DFT results

Formula; Space group; Theory; Room-temperature resistivity [μΩ-cm]
tetragonal LiPt2Zn; #139; r2SCAN meta-GGA; 4.3
tetragonal LiPd2In; #139; r2SCAN meta-GGA; 4.6
MgPdAg; P4mm; r2SCAN meta-GGA; 4.1
CaPtN; P42/mmc; r2SCAN meta-GGA; 4.8
orthorhombic NbPdAu; #44; DFT (PBEsol); 18.6
tetragonal Mg2Cu2GeSi; #99; r2SCAN meta-GGA; 8.2
ZrCuSn; P63mc; r2SCAN meta-GGA; 45.6
tetragonal LaMg2Si2; #123; r2SCAN meta-GGA; 21.0